Relaxed structures from a DFT study of Ag on Si's site in SiC (F-43m)

They can include metastable forms and reference structures, such as a clean host or a free molecule. Learned potentials proposed many of the starting structures, and made any amorphous part.

A periodic cell (AgC128Si127, charge +1, net moment 2 μB), relaxed in HSE06:
256
Lattice="-8.6976 8.6976 8.6976 8.6976 -8.6976 8.6976 8.6976 8.6976 -8.6976" pbc="T T T"
Si 8.709 6.485 -6.484
Si 6.495 8.707 -6.496
C 7.606 5.41 -5.411
C 5.42 7.601 -5.42
Si 4.35 4.35 -4.35
Si 8.701 4.334 -4.334
Si 6.522 6.517 -4.34
Si 4.339 8.701 -4.339
C 3.263 3.263 -3.263
C 7.611 3.253 -3.254
C 11.955 3.263 -3.264
C 5.434 5.434 -3.258
C 9.785 5.434 -3.259
C 3.258 7.611 -3.258
C 7.61 7.61 -3.262
C 5.435 9.785 -3.261
C 3.261 11.959 -3.262
Si 4.36 2.183 -2.18
Si 8.699 2.17 -2.17
Si 6.527 4.349 -2.173
Si 10.871 4.348 -2.172
Si 2.179 4.358 -2.18
Si 4.349 6.526 -2.174
Si 8.698 6.523 -2.174
Si 2.172 8.698 -2.172
Si 6.523 8.698 -2.174
Si 4.348 10.871 -2.172
Si 2.173 13.039 -2.174
C 3.271 1.095 -1.088
C 7.61 1.085 -1.085
C 11.96 1.087 -1.088
C 1.091 3.267 -1.091
C 5.44 3.264 -1.087
C 9.785 3.26 -1.086
C 3.264 5.439 -1.088
C 7.612 5.437 -1.088
C 1.086 7.61 -1.086
C 5.437 7.612 -1.088
C 3.261 9.785 -1.087
C 1.086 11.959 -1.087
Ag -0.013 0.013 0.013
Si 4.356 0.001 0.001
Si 8.698 0 0
Si 2.212 2.214 -0.012
Si 6.525 2.175 0
Si 10.871 2.174 0
Si 8.698 4.349 -0.001
Si 0.001 4.353 -0.002
Si 4.364 4.364 -0.003
Si 2.174 6.524 -0.001
Si 6.527 6.528 -0.002
Si -0.001 8.697 0
Si 4.349 8.697 -0.001
Si 2.174 10.869 0
Si -0.002 13.039 0.001
C 3.271 -1.088 1.094
C 7.61 -1.085 1.085
C 11.96 -1.088 1.087
C 5.436 1.088 1.088
C 9.786 1.087 1.087
C 14.133 1.087 1.087
C -1.087 3.262 1.087
C 3.288 3.287 1.091
C 7.611 3.261 1.087
C 11.958 3.262 1.088
C 1.087 5.435 1.087
C 5.444 5.444 1.087
C 9.784 5.437 1.087
C -1.087 7.609 1.087
C 3.26 7.61 1.085
C 7.612 7.612 1.087
C 1.085 9.785 1.085
C 5.436 9.784 1.086
C -1.088 11.959 1.088
C 3.262 11.957 1.087
C 1.087 14.124 1.094
C 1.253 1.224 1.223
C -1.224 16.141 1.223
Si 4.36 -2.18 2.183
Si 8.699 -2.17 2.17
Si 2.212 -0.012 2.213
Si 6.525 0 2.175
Si 10.871 0 2.174
Si -0.01 2.202 2.202
Si 4.357 2.178 2.178
Si 8.696 2.172 2.172
Si 13.041 2.178 2.178
Si 6.524 4.349 2.171
Si 10.87 4.349 2.173
Si -2.178 4.354 2.178
Si 2.18 4.358 2.175
Si -0.001 6.524 2.174
Si 4.349 6.524 2.171
Si 8.697 6.523 2.172
Si -2.173 8.699 2.172
Si 2.17 8.696 2.17
Si 6.522 8.698 2.172
Si 0 10.87 2.175
Si 4.348 10.869 2.173
Si -2.179 13.038 2.178
Si 2.18 13.035 2.183
C 3.263 -3.263 3.263
C 7.611 -3.254 3.253
C 11.955 -3.264 3.263
C 1.091 -1.091 3.267
C 5.44 -1.087 3.264
C 9.785 -1.086 3.26
C -1.087 1.087 3.262
C 3.288 1.092 3.287
C 7.611 1.087 3.261
C 11.958 1.088 3.262
C -3.262 3.262 3.262
C 1.096 3.277 3.277
C 5.441 3.264 3.264
C 9.785 3.26 3.26
C -1.088 5.437 3.262
C 3.264 5.44 3.263
C 7.61 5.436 3.259
C -3.26 7.61 3.26
C 1.086 7.61 3.26
C 5.433 7.611 3.257
C -1.087 9.784 3.261
C 3.254 9.784 3.253
C -3.264 11.954 3.264
C 1.087 11.955 3.264
Si 4.35 -4.35 4.35
Si 8.701 -4.334 4.333
Si 6.527 -2.173 4.349
Si 10.871 -2.172 4.348
Si 8.698 0 4.349
Si 6.524 2.172 4.349
Si 10.87 2.173 4.349
Si 4.347 4.348 4.348
Si 8.689 4.339 4.339
Si -4.35 4.35 4.35
Si -2.174 6.525 4.349
Si 2.172 6.524 4.348
Si 6.514 6.518 4.338
Si -4.34 8.706 4.339
Si 0 8.697 4.349
Si 4.333 8.694 4.333
Si -2.172 10.871 4.349
Si 2.173 10.868 4.349
Si 2.179 -2.18 4.358
Si 0.001 -0.002 4.353
Si 4.364 -0.003 4.364
Si -2.178 2.178 4.354
Si 2.18 2.175 4.357
Si -0.004 4.358 4.358
C 7.606 -5.411 5.41
C 5.434 -3.258 5.434
C 9.785 -3.259 5.434
C 3.264 -1.088 5.439
C 7.612 -1.087 5.437
C 1.087 1.087 5.435
C 5.444 1.087 5.444
C 9.784 1.087 5.436
C -1.088 3.262 5.437
C 3.264 3.263 5.44
C 7.61 3.259 5.435
C -3.261 5.436 5.436
C 1.087 5.44 5.439
C 5.434 5.435 5.434
C 9.789 5.426 5.426
C -5.426 7.606 5.426
C -1.088 7.611 5.436
C 3.258 7.61 5.434
C 7.603 7.61 5.427
C -3.26 9.785 5.435
C 1.087 9.783 5.437
C 5.41 9.789 5.41
Si 8.709 -6.484 6.485
Si 6.522 -4.34 6.517
Si 4.349 -2.174 6.525
Si 8.698 -2.173 6.523
Si 2.174 -0.001 6.524
Si 6.527 -0.001 6.527
Si -0.001 2.174 6.524
Si 4.349 2.171 6.524
Si 8.697 2.172 6.523
Si -2.174 4.349 6.525
Si 2.172 4.348 6.524
Si 6.514 4.338 6.518
Si -4.342 6.524 6.524
Si -0.001 6.526 6.526
Si 4.34 6.518 6.518
Si 8.659 6.494 6.494
Si -6.495 8.736 6.494
Si -2.172 8.698 6.523
Si 2.173 8.697 6.523
Si 6.484 8.686 6.485
Si 4.34 10.873 6.517
C -7.485 7.484 7.484
C 5.42 -5.42 7.601
C 3.258 -3.258 7.61
C 7.61 -3.262 7.61
C 1.086 -1.086 7.61
C 5.437 -1.088 7.612
C -1.087 1.087 7.609
C 3.26 1.085 7.61
C 7.612 1.087 7.612
C -3.26 3.26 7.61
C 1.086 3.26 7.61
C 5.433 3.257 7.611
C -5.426 5.426 7.606
C -1.088 5.437 7.611
C 3.258 5.434 7.61
C 7.603 5.427 7.61
C -3.262 7.611 7.611
C 1.088 7.611 7.611
C 5.43 7.607 7.607
Si 6.495 -6.496 8.707
Si 4.339 -4.339 8.701
Si 2.172 -2.172 8.698
Si 6.523 -2.174 8.698
Si -0.001 0 8.697
Si 4.349 -0.001 8.697
Si -2.173 2.172 8.699
Si 2.17 2.17 8.696
Si 6.522 2.172 8.697
Si -4.34 4.339 8.706
Si 0 4.349 8.697
Si 4.333 4.334 8.694
Si -6.495 6.494 8.736
Si -2.172 6.523 8.698
Si 2.173 6.523 8.696
Si 6.484 6.485 8.686
Si 4.344 8.696 8.696
C 5.435 -3.261 9.785
C 3.261 -1.087 9.785
C 1.085 1.085 9.785
C 5.436 1.087 9.784
C -1.087 3.261 9.784
C 3.254 3.253 9.784
C -3.26 5.436 9.785
C 1.087 5.437 9.783
C 5.41 5.41 9.789
Si 4.348 -2.172 10.871
Si 2.174 0.001 10.869
Si 0 2.175 10.87
Si 4.348 2.173 10.869
Si -2.172 4.349 10.871
Si 2.173 4.349 10.868
Si 4.34 6.517 10.873
C 3.261 -3.262 11.959
C 1.086 -1.087 11.959
C -1.088 1.088 11.959
C 3.262 1.087 11.957
C -3.264 3.264 11.954
C 1.087 3.264 11.955
Si 2.173 -2.174 13.039
Si -0.002 0.001 13.039
Si -2.179 2.178 13.037
Si 2.18 2.183 13.035
C 1.087 1.095 14.124
C -1.224 1.224 16.141

A periodic cell (AgC128Si127, net moment 3 μB), relaxed in HSE06:
256
Lattice="-8.6976 8.6976 8.6976 8.6976 -8.6976 8.6976 8.6976 8.6976 -8.6976" pbc="T T T"
C 7.464 7.464 -7.465
Si 8.703 6.497 -6.497
Si 6.497 8.703 -6.497
C 7.607 5.413 -5.413
C 5.413 7.607 -5.413
Si 4.348 4.348 -4.349
Si 8.699 4.337 -4.337
Si 6.52 6.52 -4.344
Si 4.337 8.699 -4.337
C 3.262 3.262 -3.262
C 7.611 3.254 -3.255
C 11.955 3.264 -3.264
C 5.434 5.434 -3.258
C 9.785 5.434 -3.259
C 3.254 7.611 -3.255
C 7.61 7.61 -3.262
C 5.434 9.785 -3.259
C 3.263 11.955 -3.264
Si 4.353 2.177 -2.177
Si 8.698 2.17 -2.171
Si 13.041 2.178 -2.178
Si 6.524 4.348 -2.173
Si 10.871 4.35 -2.173
Si 2.176 4.353 -2.177
Si 4.348 6.525 -2.173
Si 8.697 6.523 -2.175
Si 2.17 8.698 -2.171
Si 6.523 8.698 -2.175
Si 4.349 10.871 -2.173
Si 2.177 13.041 -2.178
C 3.266 1.09 -1.09
C 7.61 1.085 -1.086
C 11.96 1.087 -1.088
C 1.089 3.266 -1.09
C 5.438 3.263 -1.087
C 9.785 3.261 -1.086
C 3.263 5.438 -1.087
C 7.611 5.437 -1.088
C 1.085 7.61 -1.086
C 5.436 7.611 -1.088
C 3.261 9.785 -1.086
C 1.087 11.96 -1.088
Ag 0 0 -0.001
Si 4.349 0 0
Si 8.697 0 0
Si 13.046 0 0
Si 2.2 2.201 -0.006
Si 6.523 2.174 0
Si 10.872 2.174 0
Si 0 4.349 0
Si 8.697 4.349 0
Si 4.36 4.36 -0.001
Si 2.174 6.523 0
Si 6.527 6.527 -0.001
Si 0 8.698 0
Si 4.348 8.698 0
Si 2.174 10.872 0
Si 0 13.046 0
C 3.266 -1.09 1.09
C 7.61 -1.086 1.085
C 11.96 -1.088 1.087
C 5.435 1.087 1.087
C 9.785 1.085 1.085
C 14.129 1.09 1.09
C -1.09 3.266 1.09
C 3.284 3.284 1.09
C 7.61 3.261 1.086
C 11.957 3.263 1.087
C 1.087 5.435 1.087
C 5.443 5.443 1.087
C 9.784 5.437 1.087
C -1.086 7.61 1.085
C 3.261 7.61 1.086
C 7.612 7.612 1.088
C 1.085 9.785 1.085
C 5.436 9.784 1.087
C -1.088 11.96 1.088
C 3.263 11.957 1.087
C 1.089 14.129 1.09
C 1.233 1.233 1.233
Si 4.353 -2.177 2.177
Si 8.698 -2.171 2.17
Si 13.041 -2.178 2.178
Si 2.2 -0.006 2.201
Si 6.523 0 2.174
Si 10.872 0 2.174
Si -0.006 2.201 2.201
Si 4.354 2.178 2.178
Si 8.697 2.17 2.17
Si 13.042 2.177 2.177
Si 6.524 4.35 2.173
Si 10.87 4.348 2.173
Si -2.177 4.353 2.177
Si 2.177 4.354 2.178
Si 0 6.523 2.174
Si 4.349 6.524 2.173
Si 8.697 6.523 2.175
Si -2.171 8.698 2.17
Si 2.17 8.697 2.17
Si 6.523 8.697 2.175
Si 0 10.872 2.174
Si 4.348 10.87 2.173
Si -2.178 13.041 2.178
Si 2.176 13.042 2.177
C 3.262 -3.262 3.262
C 7.611 -3.255 3.254
C 11.955 -3.264 3.264
C 1.089 -1.09 3.266
C 5.438 -1.088 3.263
C 9.785 -1.086 3.261
C -1.09 1.09 3.266
C 3.284 1.09 3.285
C 7.61 1.086 3.261
C 11.957 1.087 3.263
C -3.262 3.262 3.262
C 1.09 3.284 3.285
C 5.44 3.264 3.264
C 9.784 3.254 3.254
C -1.088 5.438 3.263
C 3.263 5.44 3.264
C 7.61 5.434 3.259
C -3.255 7.611 3.254
C 1.086 7.61 3.261
C 5.434 7.61 3.259
C -1.087 9.785 3.261
C 3.254 9.784 3.254
C -3.264 11.955 3.264
C 1.087 11.957 3.263
Si 4.348 -4.349 4.348
Si 8.699 -4.337 4.337
Si 6.524 -2.173 4.348
Si 10.871 -2.173 4.35
Si 0 0 4.349
Si 8.697 0 4.349
Si 6.524 2.173 4.35
Si 10.87 2.173 4.348
Si -4.349 4.348 4.348
Si 4.349 4.349 4.349
Si 8.696 4.337 4.337
Si -2.174 6.524 4.348
Si 2.173 6.524 4.35
Si 6.52 6.521 4.345
Si -4.337 8.699 4.337
Si 0 8.697 4.349
Si 4.337 8.696 4.337
Si -2.173 10.871 4.35
Si 2.173 10.87 4.348
Si 2.176 -2.177 4.353
Si 4.36 -0.002 4.361
Si -2.177 2.177 4.353
Si 2.177 2.177 4.354
Si -0.002 4.36 4.36
C 7.607 -5.413 5.413
C 5.434 -3.258 5.434
C 9.785 -3.26 5.435
C 3.263 -1.088 5.438
C 7.611 -1.088 5.437
C 1.087 1.087 5.435
C 5.443 1.087 5.443
C 9.784 1.087 5.437
C -1.088 3.263 5.438
C 3.263 3.264 5.44
C 7.61 3.259 5.435
C -3.258 5.434 5.434
C 1.086 5.443 5.443
C 5.435 5.435 5.435
C 9.788 5.413 5.413
C -5.413 7.607 5.413
C -1.088 7.611 5.437
C 3.259 7.61 5.435
C 7.608 7.608 5.432
C -3.26 9.785 5.435
C 1.087 9.784 5.437
C 5.413 9.788 5.413
Si 8.703 -6.497 6.497
Si 6.52 -4.344 6.52
Si 4.348 -2.173 6.525
Si 8.697 -2.175 6.523
Si 2.174 0 6.523
Si 6.527 -0.001 6.527
Si 0 2.174 6.523
Si 4.349 2.173 6.524
Si 8.697 2.175 6.523
Si -2.174 4.348 6.525
Si 2.173 4.35 6.524
Si 6.52 4.344 6.521
Si -4.344 6.52 6.52
Si -0.001 6.527 6.527
Si 4.344 6.521 6.521
Si 8.691 6.497 6.497
Si -6.497 8.703 6.497
Si -2.175 8.698 6.523
Si 2.174 8.697 6.523
Si 6.496 8.692 6.497
C 7.464 -7.465 7.465
C -7.465 7.464 7.464
C 5.413 -5.413 7.607
C 3.254 -3.255 7.611
C 7.61 -3.262 7.61
C 1.085 -1.086 7.61
C 5.436 -1.088 7.611
C -1.086 1.085 7.61
C 3.26 1.086 7.61
C 7.612 1.088 7.612
C -3.255 3.254 7.611
C 1.086 3.261 7.61
C 5.434 3.259 7.61
C -5.413 5.413 7.607
C -1.088 5.437 7.611
C 3.259 5.434 7.61
C 7.608 5.431 7.608
C -3.263 7.61 7.61
C 1.087 7.612 7.612
C 5.431 7.608 7.608
Si 6.496 -6.497 8.704
Si 4.337 -4.337 8.699
Si 2.17 -2.171 8.698
Si 6.523 -2.175 8.698
Si 0 0 8.698
Si 4.348 0 8.698
Si -2.171 2.17 8.698
Si 2.17 2.17 8.697
Si 6.523 2.175 8.698
Si -4.337 4.337 8.699
Si 0 4.349 8.698
Si 4.337 4.337 8.696
Si -6.497 6.497 8.704
Si -2.175 6.523 8.698
Si 2.174 6.523 8.698
Si 6.496 6.497 8.692
C 5.434 -3.26 9.785
C 3.261 -1.086 9.785
C 1.085 1.085 9.785
C 5.436 1.087 9.784
C -1.087 3.261 9.785
C 3.254 3.254 9.784
C -3.26 5.434 9.785
C 1.087 5.437 9.784
C 5.413 5.413 9.788
Si 4.349 -2.173 10.871
Si 2.174 0 10.872
Si 0 2.174 10.872
Si 4.348 2.173 10.871
Si -2.173 4.35 10.871
Si 2.173 4.348 10.871
C 3.263 -3.264 11.955
C 1.087 -1.088 11.96
C -1.088 1.087 11.96
C 3.263 1.087 11.957
C -3.264 3.264 11.955
C 1.087 3.263 11.957
Si 2.177 -2.178 13.041
Si 0 0 13.046
Si -2.178 2.178 13.041
Si 2.176 2.177 13.042
C 1.089 1.09 14.129

A periodic cell (AgC128Si127, charge -1), relaxed in r2SCAN:
256
Lattice="-8.7134 8.7134 8.7134 8.7134 -8.7134 8.7134 8.7134 8.7134 -8.7134" pbc="T T T"
Si 8.702 6.535 -6.536
C 7.62 9.799 -5.452
C 7.619 5.43 -5.431
Si 4.354 4.355 -4.355
Si 8.711 4.353 -4.354
Si 6.527 6.535 -4.357
Si 6.536 10.888 -4.363
C 3.269 3.266 -3.266
C 7.626 3.264 -3.264
C 11.973 3.272 -3.272
C 5.443 5.444 -3.264
C 9.801 5.448 -3.27
C 3.255 7.624 -3.256
C 7.623 7.625 -3.272
C 5.444 9.802 -3.267
C 3.27 11.978 -3.269
Si 4.365 2.179 -2.179
Si 8.713 2.177 -2.178
Si 13.062 2.183 -2.183
Si 2.177 4.351 -2.175
Si 6.537 4.358 -2.179
Si 10.888 4.361 -2.181
Si 4.353 6.535 -2.177
Si 8.713 6.538 -2.183
Si 2.172 8.713 -2.172
Si 6.535 8.713 -2.183
Si 4.359 10.89 -2.179
Si 2.186 13.071 -2.178
C 16.161 1.22 -1.221
C 3.288 1.093 -1.093
C 7.625 1.088 -1.089
C 11.975 1.091 -1.091
C 1.093 3.261 -1.086
C 5.454 3.272 -1.09
C 9.801 3.27 -1.09
C 14.124 3.296 -1.089
C 3.269 5.446 -1.089
C 7.626 5.45 -1.091
C 1.086 7.622 -1.086
C 5.446 7.625 -1.09
C 3.267 9.804 -1.088
C 7.626 9.799 -1.091
C 1.09 11.985 -1.088
Ag 0 0 0
Si 4.362 0 0
Si 8.713 0 0
Si 13.064 0 0
Si 2.211 2.19 0.005
Si 6.536 2.18 0.001
Si 10.89 2.18 -0.001
Si 15.215 2.19 -0.005
Si 0 4.345 0
Si 4.372 4.369 0.001
Si 8.713 4.36 0
Si 13.054 4.369 -0.001
Si 2.178 6.531 0
Si 6.54 6.541 0
Si 0 8.713 0
Si 4.356 8.713 0
Si 2.178 10.896 0
Si 0 13.081 0
C 3.288 -1.093 1.093
C 7.625 -1.089 1.089
C 11.975 -1.091 1.091
C 5.451 1.091 1.091
C 9.801 1.089 1.089
C 14.138 1.093 1.093
C 3.302 3.296 1.089
C 7.625 3.27 1.09
C 11.973 3.272 1.09
C 1.09 5.441 1.088
C 9.8 5.45 1.091
C 5.458 5.457 1.089
C -1.087 7.622 1.086
C 3.267 7.623 1.088
C 7.626 7.628 1.091
C 1.087 9.804 1.086
C 5.446 9.801 1.09
C 3.269 11.981 1.089
C 1.093 14.165 1.086
C 16.16 -1.222 1.221
C 1.265 1.221 1.221
Si 4.365 -2.179 2.179
Si 8.713 -2.178 2.178
Si 13.062 -2.183 2.183
Si 2.211 0.005 2.19
Si 6.536 0 2.18
Si 10.89 -0.001 2.18
Si 15.215 -0.006 2.19
Si 0.011 2.177 2.178
Si 4.364 2.183 2.183
Si 8.713 2.177 2.178
Si 13.061 2.179 2.179
Si 2.186 4.356 2.178
Si 6.538 4.361 2.181
Si 10.889 4.358 2.179
Si 0 6.53 2.175
Si 4.359 6.536 2.179
Si 8.714 6.538 2.183
Si -2.173 8.713 2.172
Si 2.173 8.713 2.172
Si 6.535 8.714 2.183
Si -0.001 10.896 2.175
Si 4.353 10.892 2.177
Si 2.177 13.076 2.175
C 3.269 -3.266 3.266
C 7.626 -3.265 3.265
C 11.973 -3.272 3.272
C 1.093 -1.086 3.262
C 5.454 -1.091 3.272
C 9.801 -1.09 3.27
C 14.124 -1.09 3.297
C 3.302 1.089 3.296
C 7.625 1.089 3.27
C 11.973 1.09 3.272
C 1.094 3.282 3.283
C 5.453 3.272 3.272
C 9.8 3.264 3.265
C 14.157 3.266 3.266
C -1.089 5.443 3.265
C 3.27 5.449 3.269
C 7.625 5.448 3.27
C -3.256 7.624 3.257
C 1.087 7.622 3.264
C 5.444 7.624 3.267
C -1.087 9.804 3.264
C 3.255 9.802 3.257
C 7.623 9.801 3.272
C -3.271 11.978 3.269
C 1.088 11.983 3.265
Si 0 0 4.345
Si -4.341 8.713 4.344
Si 4.34 8.714 4.344
Si 4.354 -4.355 4.355
Si 8.711 -4.354 4.354
Si 2.177 -2.175 4.351
Si 6.537 -2.179 4.358
Si 10.888 -2.181 4.362
Si 4.372 0 4.37
Si 8.713 0 4.36
Si 13.054 -0.001 4.37
Si 2.186 2.178 4.356
Si 6.538 2.18 4.362
Si 10.889 2.179 4.358
Si -4.355 4.355 4.355
Si 0.001 4.359 4.36
Si 4.359 4.358 4.359
Si 8.715 4.354 4.354
Si -2.175 6.533 4.352
Si 2.176 6.534 4.355
Si 6.536 6.539 4.363
Si 0 8.713 4.353
Si -2.176 10.892 4.355
Si 2.174 10.894 4.352
Si 6.527 10.891 4.358
C 7.619 -5.431 5.431
C 5.443 -3.265 5.444
C 9.801 -3.27 5.449
C 3.269 -1.089 5.446
C 7.626 -1.091 5.45
C 1.09 1.088 5.442
C 9.8 1.091 5.45
C -1.089 3.265 5.443
C 3.27 3.269 5.449
C 7.625 3.27 5.449
C -3.26 5.441 5.441
C 1.087 5.449 5.449
C 5.444 5.447 5.448
C 9.807 5.431 5.431
C -5.411 7.624 5.417
C -1.088 7.623 5.444
C 3.259 7.623 5.441
C -3.26 9.804 5.441
C 1.087 9.803 5.444
C 5.411 9.802 5.417
C 5.458 1.089 5.457
C 7.62 7.627 5.452
Si 8.702 -6.536 6.536
Si 6.527 -4.358 6.536
Si 4.353 -2.177 6.535
Si 8.713 -2.183 6.538
Si 2.178 0 6.531
Si 6.54 0 6.541
Si 0 2.175 6.53
Si 4.359 2.178 6.536
Si 8.714 2.183 6.539
Si -2.175 4.352 6.533
Si 2.176 4.355 6.534
Si 6.536 4.362 6.539
Si -4.35 6.53 6.53
Si 0 6.536 6.536
Si 4.348 6.534 6.535
Si 8.724 6.536 6.536
Si -6.502 8.708 6.523
Si -2.177 8.713 6.533
Si 2.176 8.714 6.533
Si 6.501 8.719 6.524
C -7.448 7.492 7.493
C 3.255 -3.257 7.625
C 7.623 -3.272 7.625
C 1.086 -1.086 7.623
C 5.446 -1.091 7.626
C 3.267 1.088 7.623
C 7.626 1.091 7.628
C -3.256 3.256 7.625
C 1.087 3.263 7.623
C 5.444 3.267 7.624
C -5.411 5.417 7.624
C -1.088 5.443 7.624
C 3.259 5.441 7.623
C 7.62 5.452 7.627
C -3.262 7.622 7.622
C 1.088 7.624 7.625
C 5.424 7.62 7.62
Si 2.173 -2.172 8.714
Si 6.535 -2.183 8.713
Si 0 0 8.713
Si 4.356 0 8.713
Si -2.173 2.172 8.714
Si 2.173 2.172 8.713
Si 6.535 2.182 8.714
Si -4.341 4.344 8.713
Si 4.34 4.344 8.714
Si 0 4.353 8.713
Si -6.502 6.523 8.708
Si -2.177 6.533 8.713
Si 2.177 6.533 8.714
Si 6.501 6.523 8.719
C 7.62 -5.452 9.8
C 5.444 -3.268 9.803
C 3.267 -1.088 9.804
C 1.086 1.085 9.804
C 5.446 1.09 9.801
C -1.087 3.263 9.804
C 3.255 3.256 9.802
C 7.623 3.272 9.802
C -3.26 5.441 9.804
C 1.087 5.443 9.803
C 5.41 5.417 9.803
Si 6.536 -4.363 10.888
Si 4.359 -2.179 10.891
Si 2.178 -0.001 10.896
Si -0.001 2.175 10.897
Si 4.353 2.177 10.892
Si -2.176 4.355 10.893
Si 2.174 4.352 10.894
Si 6.527 4.357 10.891
C 3.27 -3.269 11.978
C 1.09 -1.088 11.985
C 3.269 1.089 11.981
C -3.271 3.269 11.978
C 1.088 3.265 11.983
Si 2.186 -2.178 13.071
Si 0 0 13.081
Si 2.177 2.174 13.076
C 1.093 1.086 14.165
